DFT results

Compound  Space group  System  Method  Result
orthorhombic Ca3La2Th4Sb9  Immm, no. 71  -  r2SCAN meta-GGA  density 6.70 g/cm³; cohesive energy 4.66 eV/atom; states at Fermi level 0.20 per eV per atom
monoclinic YBi3O6  P21, no. 4  -  r2SCAN meta-GGA  density 7.82 g/cm³; energy above competing phases 53 meV/atom; cohesive energy 4.70 eV/atom
orthorhombic barium silicide  -  H interstitial  r2SCAN, against HSE06's band edges  formation energy of interstitial H⁺ at the valence-band top 0.42 eV
orthorhombic Sc2TiO5  Cmc21, no. 36  -  r2SCAN meta-GGA  energy of formation -3.7 eV per atom
rhombohedral bismuth iron oxide(11-20)  R3c, no. 161  -  r2SCAN meta-GGA  surface energy 1.1 J/m²
rhombohedral Li6SrMg4Si2Te2Se2  R-3m, no. 166  -  DD-r2SCANH with spin-orbit coupling  calculated band gap 1.4 eV
triclinic In7Te8I5  P1, no. 1  -  r2SCAN+rVV10  volume 39 Å³ per atom
tetragonal TiPd3  I4/mmm, no. 139  -  r2SCAN meta-GGA  bulk modulus 194 GPa
K4Nb4B7AsO24  P1  -  r2SCAN meta-GGA  density 3.22 g/cm³; energy above competing phases 11 meV/atom; cohesive energy 6.20 eV/atom
monoclinic Sc3Hf2TiC4  C2/m, no. 12  -  r2SCAN meta-GGA  density 6.58 g/cm³; energy above competing phases 14 meV/atom; cohesive energy 6.80 eV/atom; states at Fermi level 0.43 per eV per atom
Na2CuAs  Cmcm  -  r2SCAN meta-GGA  net moment 0.0 μB per atom
triclinic Cs16Li16Co7BO32  P1, no. 1  -  HSE06 hybrid DFT  calculated band gap 2.8 eV
tetragonal Ba2La3Al2O9  I4/mmm, no. 139  -  r2SCAN meta-GGA  density 6.54 g/cm³; energy above competing phases 65 meV/atom; cohesive energy 6.36 eV/atom; states at Fermi level 0.17 per eV per atom
tetragonal Ba2CeN2  P4/nmm, no. 129  -  r2SCAN+rVV10  net moment 0.0 μB per atom
rhombohedral GeSi4As  R-3m, no. 166  -  r2SCAN+D4  energy above competing phases 28 meV/atom
orthorhombic barium indium oxide  Ama2, no. 40  -  r2SCAN+U  density 6.32 g/cm³; energy above competing phases 6 meV/atom